Calculated properties

ordered InSe0.5S0.5 (space group No. 156), isolated sheet, thickness 1 layer | HSE06@PBE (remark: doubtful) | ionization potential: 6.56 eV
CdCl2 (space group R-3m), sheet, 4 layers | revPBE+D3(BJ) | electron affinity: 4.14 eV
CuFeO3Sr (010) (space group No. 38), d_slab = 5.9 Å | PBEsol | mean nearest-neighbour distance: 1.948 Å | extent of the slab's atomic coordinates along the surface normal: 4.246 Å | shortest interatomic distance: 1.762 Å
ordered CuIn0.25Ga0.75O2 (space group No. 12), neutral Cu antisite on the Ga site (site 1 of 2), 32-atom simulation cell | LDA (remark: doubtful: the moment doesn't fit the electron count, so bands are partly filled on this k-mesh) | net magnetic moment of the simulation cell (spin only): 1.528 Bohr magnetons | max. atomic spin moment m_s: 0.643 Bohr magnetons
VCoSi (space group Pnma), (010) surface, 5.3 Å film | PET-OMat-S (machine-learned potential) | surface energy γ: 2.81 J/m²
ordered Ba0.25Ca0.75FCl (space group No. 107) | PET-MAD-S 1.6 (machine-learned potential) | polycrystalline shear wave velocity: 2.412 km s⁻¹ | θ_D from elastic constants: 301.3 K
C2GaV (space group No. 160) | MACE-MPA-0 (machine-learned potential) | bulk modulus K: 163 GPa
FeMnNi5Pt (space group No. 71), Co incorporated on the Pt sublattice, 1 out of 4 | PBEsol | near-Fermi-level density of states (DOS, window half-width ≈ 0.4 eV): 0.877 states/eV per atom | spin polarization near the Fermi level: -21.26 % | net magnetic moment of the simulation cell (spin only): 38.73 Bohr magnetons | max. atomic spin moment m_s: 3.118 Bohr magnetons
Mg6CdZnO8 (space group P4/mmm) | PBE | calculated widest band gap in the vicinity of the Fermi level: 1.264 eV | calculated E_LUMO − E_HOMO: 1.264 eV
AsGa2InSb2 (11-20) (space group No. 156), d_slab = 8.6 Å | PBEsol | ionization potential: 4.69 eV
BiLi2NbO6 (space group No. 148) | MACE-MPA-0 (machine-learned potential) | c44: 79.16 GPa | VRH Poisson's ratio: 0.259 | aggregate compressional wave velocity V_P: 6.039 km s⁻¹ | polycrystalline shear wave velocity: 3.444 km s⁻¹ | θ_D from elastic constants: 499.1 K
B4N3P (010) (space group No. 8), d_slab = 5.2 Å | PBEsol | mean nearest-neighbour distance: 1.512 Å | extent of the slab's atomic coordinates along the surface normal: 4.529 Å | shortest interatomic distance: 1.426 Å
CGeSiSn (space group No. 160) | PBEsol | calculated bandgap energy: 0.00 eV
Co2FeMnP2 (space group No. 31) | PBEsol | density: 7.547 g cm⁻³ | mean nearest-neighbour distance: 2.194 Å | a-axis length: 3.436 Å | b lattice parameter: 5.711 Å | unit-cell parameter c: 6.516 Å | Mn–neighbour distance averaged over the 13 closest atoms: 2.582 Å
MoSSe (space group Pnma), sheet, 3 layers | r²SCAN+D3(BJ)-ATM | energy of cleavage: 0.31 J/m²
BO4Sb (100) (space group No. 82), d_slab = 12.0 Å | r2SCAN | ionization potential: 6.73 eV
TaS2 (space group R-3m), sheet, 2 layers | LDA | near-Fermi-level density of states (DOS, window half-width ≈ 0.2 eV): 0.494 states/eV per atom
MgO3Zn2 (11-20) (space group No. 156), d_slab = 6.5 Å | PBEsol | surface energy γ: 1.15 J/m²
Si3C (space group P-4m2) | r²SCAN+rVV10 | near-Fermi-level density of states (DOS, window half-width ≈ 0.4 eV): 0.099 states/eV per atom
ordered Mg0.2Cd0.2Zn0.6Se (100) (space group No. 44), d_slab = 6.1 Å | r2SCAN | electron affinity: 3.72 eV
CsI2Tl (space group No. 164) | PBE | calculated bandgap energy: 2.87 eV
As2K4Zn (space group No. 166), Au incorporated on the Zn sublattice, 1 out of 4 | PBE0 | calculated E_LUMO − E_HOMO: 1.311 eV | net magnetic moment of the simulation cell (spin only): 1 Bohr magnetons | max. atomic spin moment m_s: 0.169 Bohr magnetons
B2 ScRu (space group Pm-3m), (110) surface, 9.1 Å film | PW91 | calculated bandgap energy: 0.00 eV
MgNa2Pb (space group No. 194), neutral Pb-site vacancy, 32-atom simulation cell | r2SCAN | avg. 1NN radial relaxation around the defect (+ outward, − inward): -0.015 Å | maximum host-atom displacement: 0.058 Å